Calculations on Pb₃S₄SeSn₂ (#160) with PET-MAD-S 1.6 (machine-learned potential) (remark: without LO-TO splitting) yield a highest-frequency Γ mode without LO–TO splitting of 245 1/cm.

With PBEsol, we obtain for the (11-20) surface of hexagonal Ag2O (P-3m1) (6.2 Å film) a DOS within ~0.2 eV of EF of 0.789 states/eV per atom.

With PBE, we obtain for MoW2O9 (Cmmm) (remark: doubtful: the gap is so narrow that the bands may be inverted) an electron effective mass m* of 0.24 mₑ.

Calculations on the point defect V(Al)⁰ (next to 3 P and 1 Sb) in Al₂PSb (#160) (28 atoms/cell) with PBEsol yield an average outward breathing displacement of the defect's nearest neighbours of -0.135 angstrom and a largest displacement of a host atom of 0.598 angstrom.

Calculations on CdMg₄S₅(100) surface (#119) (4.0 Å thick film) with PBEsol yield a VBM depth below vacuum of 6.27 eV.

Calculations on the point defect Ti(Bi) (site 2 of 2) in AlBi₂FeO₆ (#146) (1 out of 8) with B3LYP (remark: not the ground state) yield a theoretical largest energy gap near the Fermi level of 2.096 eV, a theoretical highest occupied to lowest unoccupied eigenvalue gap of 0.552 eV, a total magnetization of the cell of 19 Bohr magnetons and a max. atomic spin moment ms of 4.115 Bohr magnetons.

Calculations on the point defect Sn(Mg)⁰ in a sheet of MgSnTe₄Ti (28 atoms/cell) with r2SCAN yield a DOS within ~0.4 eV of EF of 0.453 states/eV per atom, a degree of spin polarisation around EF of 46.77 %, a total magnetization of the cell of 2.778 Bohr magnetons and a max. atomic spin moment ms of 0.596 Bohr magnetons.

With PBEsol, we obtain for a neutral Sn-on-Ti antisite (next to 6 N) in Ti2SnCN2 (P3m1) (24-atom cell, from the pure elements) a defect formation enthalpy ΔHf of 5.97 eV.